First-principles data

At the r2SCAN+rVV10 level, the reaction N-H* + HfI4 → N-HfI3* + HI at a full inhibitor layer of butanal (bound by butanal → C4H8O*; 0.9 per nm²) on amorphous Si3N4 with 4.3 NH2 and 4.3 NH per nm² (1.16 nm² cell) (remark: not checked against measurements; its edge-sharing tetrahedra may be unusually reactive; one patch of a glass that a learned potential made; the slab has a lower form) shows an apparent barrier (transition state vs. separated reactants) of -1.23 eV, an energy barrier with respect to the adsorbed state of 0.53 eV and an increase in TS energy caused by the inhibitor, relative to the uninhibited surface, each at its best site of 0.12 eV. According to ωB97X-D3(BJ), gaseous WO⁻ (quartet, anion of: tungsten monoxide) has a Hirshfeld charge q(W) of -0.54 e, a Hirshfeld charge q(O) of -0.46 e, a Hirshfeld spin density on W of 2.98 and a Hirshfeld spin density on O of 0.02.